DFT results

Formula, Case, Method, Remark, Result
NHNH(ads) → NHN(ads) + H(ads) on the Ir(211) surface, -, optB88-vdW//rev-vdW-DF2, the same calculation in rev-vdW-DF2 missed its lab check, "forward barrier E_a,fwd, referenced to the adsorbed reactant 1.23 eV; transition-state energy relative to the gas-phase reactant -1.73 eV"
CH3C(O)2CC(CH2)O* → CH3C(O)O* + CH2C(C)O* on Rh(211), -, optB88-vdW//rev-vdW-DF2, the same calculation in rev-vdW-DF2 missed its lab check, "forward barrier E_a,fwd, referenced to the adsorbed reactant 0.57 eV"
reaction Ti(Cp)* → Ti(cyclo[CCHCHCHCH])* + H* on N/Ti-terminated TiN(100), -, RPBE//rev-vdW-DF2, -, "forward barrier E_a,fwd, referenced to the adsorbed reactant 1.83 eV"
the reaction SiHF3* → SiHF2* + F* on Ru/Si-terminated CsCl-type RuSi(110), -, r2SCAN+rVV10//rev-vdW-DF2, "the same calculation in rev-vdW-DF2 missed its lab check; a pose with a barely broken bond is lower; the barrier may be too low, as DFT didn't follow the whole path; it probably has a faster way to split; DFT didn't follow the whole path", "forward barrier E_a,fwd, referenced to the adsorbed reactant 1.02 eV"
the reaction Hdmap* → dmap* + H* on Si-terminated NiSi2(111), "Hdmap: 1-dimethylamino-2-propanol, dmap: 1-dimethylamino-2-propoxide", rev-vdW-DF2, this method missed its lab check, "forward barrier E_a,fwd, referenced to the adsorbed reactant 0.51 eV; transition-state energy relative to the gas-phase reactant -0.55 eV"
Mo(C2H4)Cl3* → MoCl3* + C2H4* on Mo(110), -, rev-vdW-DF2, this method missed its lab check; further bonds break past the saddle, "forward barrier E_a,fwd, referenced to the adsorbed reactant 0.61 eV"
reaction Mo(HN(CH3)2)(N(CH3)2)2N* → Mo(N(CH3)2)2N* + HN(CH3)2* on Mo/N-terminated β-Mo2N(001), -, optB88-vdW//rev-vdW-DF2, "the same calculation in rev-vdW-DF2 missed its lab check; only an estimate, as no saddle converged", "forward barrier E_a,fwd, referenced to the adsorbed reactant 1.36 eV"
bond-breaking step that turns adsorbed SiClN(CH3)2 into adsorbed SiN(CH3)2 plus chlorine adatom on Ni/Si-terminated NiSi(111), -, optB88-vdW//rev-vdW-DF2, the same calculation in rev-vdW-DF2 missed its lab check; the surface itself rearranges, "forward barrier E_a,fwd, referenced to the adsorbed reactant 0.71 eV"
the reaction BHN(C(CH3)(NCH3))(CH3)* → BN(C(CH3)(NCH3))(CH3)* + H* on Co(0001), -, optB88-vdW//rev-vdW-DF2, the same calculation in rev-vdW-DF2 missed its lab check, "forward barrier E_a,fwd, referenced to the adsorbed reactant 0.00 eV"
CH2CCH2(ads) → CH2CCH(ads) + H(ads) on the Ru(0001) surface, -, RPBE//rev-vdW-DF2, -, "forward barrier E_a,fwd, referenced to the adsorbed reactant 0.44 eV; transition-state energy relative to the gas-phase reactant -1.02 eV"
the reaction CH3C* → CH2C* + H* on Pt(111), -, RPBE//rev-vdW-DF2, -, "forward barrier E_a,fwd, referenced to the adsorbed reactant 1.35 eV"
the reaction CH2C(O)CHCCH* → CH2CCHCCH* + O* on Al/Ir-terminated IrAl(110), -, optB88-vdW//rev-vdW-DF2, the same calculation in rev-vdW-DF2 missed its lab check, "forward barrier E_a,fwd, referenced to the adsorbed reactant 1.43 eV"